Calculations on the reaction O-[C5H13O2Si]* + RuCp2 → O-Ru(C5H5)* + [C5H13O2Si]C5H5 (RuCp2 = bis(cyclopentadienyl)ruthenium) at a full inhibitor layer of trimethoxy(propyl)silane (bound by Si(nPr)(OMe)3 + H* → SiC5H13O2* + CH4O; 2.8 per nm²) on amorphous SiO2 with 4.1 OH/nm² (1.45 nm² surface unit cell, gas-phase pressure of 10 Pa) with transition-state theory on rev-vdW-DF2//r2SCAN+rVV10 (remark: not checked against measurements; from a constrained structure, not a true saddle; one patch of a glass that a learned potential made; the final products' energy is unknown; the slab has a lower form; with estimated vibrations) yield a log10 of the net rate per site in s⁻¹ at 150 °C, ignoring competing reactions of -58.6, a log10 of the net rate per site in s⁻¹ at 250 °C, ignoring competing reactions of -47.5 and a log10 of the net rate per site in s⁻¹ at 350 °C, ignoring competing reactions of -40.0.
With transition-state theory on ωB97M-V//r2SCAN+rVV10, we obtain for the reaction N-H* + HfCp(OMe)3 → N-Hf(OMe)3* + CpH (HfCp(OMe)3 = (cyclopentadienyl)trimethoxohafnium) on amorphous Si3N4 with 4.3 NH2 and 4.3 NH per nm² (1.16 nm² cell, gas at 10 Pa) (remark: r2SCAN+rVV10 missed its lab check on sticking probabilities; its edge-sharing tetrahedra may be unusually reactive; one patch of a glass that a learned potential made; the slab has a lower form; with estimated vibrations) a log10 of the net rate per site in s⁻¹ at 150 °C, ignoring competing reactions of -6.6, a log10 of the net rate per site in s⁻¹ at 250 °C, ignoring competing reactions of -6.4, a log10 of the net rate per site in s⁻¹ at 350 °C, ignoring competing reactions of -6.2 and a log10 of the net rate per site in s⁻¹ at 450 °C, ignoring competing reactions of -6.1.
With transition-state theory on HSE06-D3(BJ)//r2SCAN+rVV10, we obtain for the reaction [C4H9O]* + Ru(tmm)(CO)3 → [C4H9O]Ru(tmm)(CO)2* + CO (Ru(tmm)(CO)3 = tricarbonyl(trimethylenemethane)ruthenium) at a full inhibitor layer of butanal (bound by butanal + H* → C4H9O*; 3.0 per nm²) on hydroxylated monoclinic ZrO2 (-111) surface with a bridging OH density of 4.5 nm⁻² (1.33 nm² surface unit cell, gas-phase pressure of 10 Pa) (remark: not checked against measurements; an unconfirmed saddle; the separated products may be too high; with estimated vibrations) a log10 of the net rate per site in s⁻¹ at 150 °C, ignoring competing reactions of -19.7, a log10 of the net rate per site in s⁻¹ at 250 °C, ignoring competing reactions of -16.0 and a log10 of the net rate per site in s⁻¹ at 350 °C, ignoring competing reactions of -13.5.
With transition-state theory on rev-vdW-DF2//r2SCAN+rVV10, we obtain for the reaction Hf(NEtMe)4 → Hf(NEtMe)3* + NEtMe* (Hf(NEtMe)4 = tetrakis(ethylmethylamido)hafnium) at a full inhibitor layer of trimethoxy(propyl)silane (bound by Si(nPr)(OMe)3 → SiC5H13O2* + CH2O* + ½ H2; 2.0 per nm²) on W (110), bare (1.48 nm² surface unit cell, gas-phase pressure of 10 Pa) (remark: not checked against measurements; from a constrained structure, not a true saddle; the final products' energy is unknown; the inhibitors move aside, over an unknown barrier; with estimated vibrations) a log10 of the net rate per site in s⁻¹ at 150 °C, ignoring competing reactions of -47.2, a log10 of the net rate per site in s⁻¹ at 250 °C, ignoring competing reactions of -39.6 and a log10 of the net rate per site in s⁻¹ at 350 °C, ignoring competing reactions of -34.3.
Calculations on the reaction Ru(EtCp)(dmpd) → Ru(EtCp)* + dmpd* (Ru(EtCp)(dmpd) = (2,4-dimethylpentadienyl)(ethylcyclopentadienyl)ruthenium) at a full inhibitor layer of pyridine (bound by pyridine → C5H4N* + ½ H2; 4.5 per nm²) on pristine (100) surface of TiN (1.78 nm² surface unit cell, gas-phase pressure of 10 Pa) with transition-state theory on rev-vdW-DF2//r2SCAN+rVV10 (remark: not checked against measurements; from a constrained structure, not a true saddle; its electronic state is in doubt; the final products' energy is unknown; with estimated vibrations) yield a log10 of the net rate per site in s⁻¹ at 150 °C, ignoring competing reactions of -105.0, a log10 of the net rate per site in s⁻¹ at 250 °C, ignoring competing reactions of -85.3 and a log10 of the net rate per site in s⁻¹ at 350 °C, ignoring competing reactions of -71.8.
Calculations on the reaction Ta(NMe2)5 → Ta(NMe2)4* + NMe2* (Ta(NMe2)5 = pentakis(dimethylamido)tantalum) at a full inhibitor layer of butanethiol (bound by BuSH → C4H9S* + ½ H2; 6.1 per nm²) on Cu (111), bare (1.48 nm² surface unit cell, gas-phase pressure of 10 Pa) with transition-state theory on optB88-vdW//r2SCAN+rVV10 (remark: not checked against measurements; a higher saddle may lie on the way; a product has no bond to the surface, and might desorb; a surface atom is drawn up, over an unknown barrier; from a constrained structure, not a true saddle; the product can fall back, so it assumes a further step that takes 1 s; with estimated vibrations) yield a log10 of the net rate per site in s⁻¹ at 150 °C, ignoring competing reactions of -35.7, a log10 of the net rate per site in s⁻¹ at 250 °C, ignoring competing reactions of -31.8 and a log10 of the net rate per site in s⁻¹ at 350 °C, ignoring competing reactions of -29.1.
Calculations on the reaction C2H3O2* + H2O → AcOH + OH* at a full inhibitor layer of acetic acid (bound by AcOH + OH* → C2H3O2* + H2O; 5.4 per nm²) on amorphous Al2O3 with 7.2 OH/nm² (1.11 nm² surface unit cell, gas-phase pressure of 10 Pa) with transition-state theory on rev-vdW-DF2//r2SCAN+rVV10 (remark: r2SCAN+rVV10 missed its lab check on layers' densities and losses; a higher saddle may lie on the way; one patch of a glass that a learned potential made; the loss may only thin the layer; the slab has a lower form; the top comes before the co-reactant splits; with estimated vibrations) yield a log10 of the net rate per site in s⁻¹ at 150 °C, ignoring competing reactions of -5.9, a log10 of the net rate per site in s⁻¹ at 250 °C, ignoring competing reactions of -4.6, a log10 of the net rate per site in s⁻¹ at 350 °C, ignoring competing reactions of -3.8 and a log10 of the net rate per site in s⁻¹ at 450 °C, ignoring competing reactions of -3.2.
With transition-state theory on HSE06-D3(BJ)//r2SCAN+rVV10, we obtain for the reaction O-H* + Hf(NMe2)4 → O-Hf(NMe2)3* + HNMe2 (Hf(NMe2)4 = tetrakis(dimethylamido)hafnium) at a full inhibitor layer of (diethylamino)trimethylsilane (bound by SiMe3(NEt2) + H* → SiC3H9* + C4H11N; 2.5 per nm²) on amorphous HfO2 with 6.7 OH/nm² (1.19 nm² surface unit cell, gas-phase pressure of 10 Pa) (remark: not checked against measurements; a surface atom is drawn up, over an unknown barrier; one patch of a glass that a learned potential made; the top may be a constrained point on the way into the layer; with estimated vibrations) a log10 of the net rate per site in s⁻¹ at 150 °C, ignoring competing reactions of -13.6, a log10 of the net rate per site in s⁻¹ at 250 °C, ignoring competing reactions of -12.0 and a log10 of the net rate per site in s⁻¹ at 350 °C, ignoring competing reactions of -10.9.